DFT results

* Rh_2 cluster adsorbed on Mo(110), lowest total energy among the structures sampled, no cluster-surface reaction: RPBE (remark: the same calculation in r2SCAN+rVV10 missed its lab check) binding energy per atom against isolated adatoms (positive if bound) 0.00 eV, energy to detach one atom as an isolated adatom 0.00 eV, energy per atom relative to the bulk metal -0.46 eV, binding energy per atom against free atoms (positive if bound) 5.45 eV
* a-SiO2 surface at a coverage of 4.1 OH/nm², band of the Si-O stretch of OH bonded to Si (mixed with the motion of the slab's own bonds; one mode per cell) at the reacting site after the step O-H* + (O)2HfCl2* → (O)3HfCl* + HCl (earlier: HfCl4 binds at O-H and loses Cl as HCl, then the grafted group loses Cl as HCl to another O-H), 1.5 nm² supercell: rev-vdW-DF2 (remark: not checked against measurements; one small patch, and a learned potential made the glass; the product may have lower forms) infrared intensity (per cell, field normal to the surface) 19 km/mol
* La2O3 (space group P-3m1, no. 164), A-type structure, in shear on (0001) along [-12-10], other stresses relaxed: DFT-PBEsol (remark: not checked against measurements; another distortion may set in much earlier; the functionals may not fail in the same way; the indices depend on the axes' setting, which may be turned 180° about c from the usual one) engineering shear strain at the peak stress 17.5 %
* cubic GaAs, Re_Ga defect, net spin moment: 1 μB for charge +1, 0 μB for charge 0: DFT-r2SCAN (remark: such energies were too low in their lab check) vertical emission energy if radiative (electron capture at charge +1) 0.76 eV, vertical photoionization energy (electron release from charge 0) 0.88 eV, vertical emission energy if radiative (hole capture at charge 0) 0.08 eV, vertical photoionization energy (hole release from charge +1) 0.20 eV
* one Sc atom on free-standing monolayer h-BN with a single B vacancy whose 3 rim atoms are replaced by O: RPBE on r2SCAN+rVV10 geometries (remark: the same calculation in r2SCAN+rVV10 missed its lab check) binding energy (at its deepest site, against the free atom, positive if bound) 0.98 eV, energy relative to the free atom (at the transition state for passing through) 0.97 eV, energy relative to an adatom on the pristine sheet (at its deepest site) -1.04 eV, energy relative to an adatom on the pristine sheet (at the transition state for passing through) 0.90 eV
* reactant complex (RC) for the insertion reaction GaF3 + SiCl2 → Ga(SiCl2F)F2 in the gas phase, in the singlet electronic state: PBE0-D3(BJ)//ωB97X-D3(BJ) (remark: not checked against measurements) enthalpy at 298 K relative to the separated reactants -132.7 kJ/mol
* dissociation of NiClBr into NiBr and Cl in the gas phase: CCSD(T)//ωB97X-D3(BJ) (remark: not checked against measurements) bond dissociation energy at 0 K 3.76 eV
* reaction [Ga(H3SiO4)(H2O)5]²⁺ ⇌ [Ga(H3SiO4)(OH)(H2O)4]⁺ + H⁺ in aqueous solution, ligand, in any protonation state: silicate: ωB97M-V/SMD//B3LYP-D4 with no outer waters and a literature proton hydration energy (remark: this method missed its lab check; the method's mean absolute error on like measurements is 4.1 log units) pKa at 25 °C -2.5, standard Gibbs energy of reaction at 25 °C -14.5 kJ/mol
* a-Si2N2O, reaction Si-O + NH3 → Si-NH2 + H-O of one molecule with one Si-O bond, attack on Si bonded to 1 O and 3 N, cleaving one typical 1.61 Å bond to O that bridges 2 Si at 163°: PBE0-D3(BJ) on r2SCAN+rVV10 geometries (remark: a learned potential made the glass; the highest of 2 saddles; a higher saddle may lie on the way) theoretical gap of the cell at Γ (at the transition state) 5.51 eV
* amorphous In-Ga-Zn-O (In:Ga:Zn = 1:3:2), Zn atom (bonded to 4 O at 1.87 to 2.03 Å), defect-free, melt-quenched sample 5: DFT-r2SCAN (remark: such values missed their lab check; a learned potential made the glass) quadrupole coupling C_Q of ⁶⁷Zn -16.5 MHz, field-gradient asymmetry η 0.56
* dissociative electron attachment to gas-phase CuF(NH2) yielding F⁻ and Cu(NH2): ωB97M-V//ωB97X-D3(BJ) (remark: not checked against measurements; the double hybrid and the other functionals disagree) thermochemical threshold energy at 0 K 0.89 eV
* gaseous TeCl(OiPr)⁺, doublet, cation of: chloro(isopropoxo)tellurium: ωB97X-D3(BJ) (remark: the ion is at best metastable) Hirshfeld charge on the Te atom 0.82 e, Hirshfeld charge on the Cl atom 0.05 e, Hirshfeld charge on the isopropoxo ligand 0.14 e, Hirshfeld spin population on the Te atom 0.71, Hirshfeld spin population on the Cl atom 0.10, Hirshfeld spin population on the isopropoxo ligand 0.19
* gas-phase dissociation Te2 → Te + Te, parent molecule: ditellurium: r2SCAN-D4//ωB97X-D3(BJ) (remark: not checked against measurements) bond dissociation energy at 0 K 2.61 eV
* the gas-phase protolysis HfF4 + HCl → HfClF3 + HF: r2SCAN-D4//ωB97X-D3(BJ) (remark: the same calculation in ωB97M-V missed its lab check on activation energies; the saddle lies below the separated products) activation enthalpy at 298 K (from separated reactants, singlet path) -4.0 kJ/mol
* Cl-covered Si(001)-2×1, strained by +3.0% in its plane, reaction Ge (second layer) + Si (top layer) → Ge (top layer) + Si (second layer) (direct exchange between the top two layers; the two bonded atoms swap places directly, with no adatom or vacancy to help), 2.51 nm² cell: transition-state theory on RPBE//r2SCAN+rVV10 (remark: not checked against measurements) log10 of the rate constant of crossing the barrier in s⁻¹ (400 °C) -10.9, log10 of the rate constant of crossing the barrier in s⁻¹ (600 °C) -5.3, log10 of the rate constant of crossing the barrier in s⁻¹ (800 °C) -1.8, log10 of the rate constant of crossing the barrier in s⁻¹ (1000 °C) 0.6
* aqueous [In(NH3)3(H2O)3]³⁺, octahedral, singlet: B3LYP-D4/C-PCM with no outer waters highest harmonic wavenumber 3803 cm-1
* initial complex of Ga(CH3)3 with Al(CH3)2Cl on the gas-phase ligand-exchange pathway to Ga(CH3)2Cl + Al(CH3)3, in the singlet electronic state: ωB97X-D3(BJ) entropy at 298 K and 1 bar relative to the separated reactants -201.0 J/(mol K), Ga-Al distance (additional bond between the two reactants) 2.55 Å, Ga-Al Mayer bond order (additional bond between the two reactants) 0.24, Ga-C distance (additional bond between the two reactants) 2.20 Å, Ga-C Mayer bond order (additional bond between the two reactants) 0.50, total Hirshfeld charge on the first reactant's atoms 0.08 e
* w-Zn0.67Mg0.33O with 4.17% Al and 2.08% compensating vacancies on the cation sublattice, zero stress, one Zn29Mg16Al2O48 special quasirandom structure (SQS): r2SCAN+rVV10 (remark: not checked against measurements) static permittivity perpendicular to c (at fixed strain) 7.23, static permittivity along c (at fixed strain) 8.45
* reactant complex of the gas-phase reaction HfCp2Cl2 + Si(OH)2(OSiH3)2 → Hf(OSi(OH)(OSiH3)2)Cp2Cl + HCl, singlet; second reactant: a molecular model of a geminal silanol; surface modeled: silica: ωB97M-V//ωB97X-D3(BJ) (remark: not checked against measurements) enthalpy at 298 K relative to the separated reactants -42.8 kJ/mol
* amorphous In-Ga-Zn oxide (In:Ga:Zn = 1:1:2), H atom (of a hydroxyl; nearest O at 0.984 and 1.85 Å; its O has Ga at 1.85 Å (which has 4 O), In at 2.36 Å (4 O), In at 2.44 Å (5 O)) at interstitial H (charge -1; as a hydroxyl; nearest metals Ga at 2.4 Å, In at 2.7 Å, In at 2.8 Å, Zn at 3.0 Å and In at 3.0 Å): LAK on r2SCAN geometries (remark: such values missed their lab check, which had only other elements; a learned potential made the glass; it may ionize in a larger cell; metals trap two of the electrons, and in HSE06 such forms are almost never as stable as charge +1; includes a lasting rearrangement of the glass) quadrupole coupling C_Q of ²H 0.238 MHz, field-gradient asymmetry η 0.08
* Y,Ti-codoped m-Hf0.5Zr0.5O2 (P21/c), 12.5% Y and 6.25% Ti per cation site, compensating V_O on 3.12% of O sites, zero stress, one Hf13Zr13Y4Ti2O62 special quasirandom structure (SQS): r2SCAN+rVV10 density 7.341 g/cm³, effective polar phonon frequency 330 cm-1
* interstitial H in amorphous In-Ga-Zn oxide (In:Ga:Zn = 2:3:1), charge 0, with H bonded to Zn at 1.76 Å, and 2.26 Å from the nearest O: DFT-r2SCAN (remark: a learned potential made the glass) Bader charge of H -0.08 e
* the gas-phase reaction ReO3Me → ReO2Me + O: a collision-limit estimate on ωB97M(2)//PBE0-D3(BJ) (remark: not checked against measurements; a ground state's spin is unsure) log10 of an upper bound on the high-pressure rate constant in s⁻¹ (200 °C) -52.5, log10 of an upper bound on the high-pressure rate constant in s⁻¹ (300 °C) -40.2, log10 of an upper bound on the high-pressure rate constant in s⁻¹ (400 °C) -31.6
* clean anatase TiO2(001), surface Ti atom (bonded to 5 O; 0.6 Å below the surface's top heavy atom; one of 9 alike): r2SCAN ΔSCF on r2SCAN+rVV10 geometries (remark: the real surface's full reconstruction is left out; the substrate's Ti line converged slowly; less sure for a transition metal in a compound) initial-state part of the Ti 2p3/2 shift (relative to the substrate's own line) -0.64 eV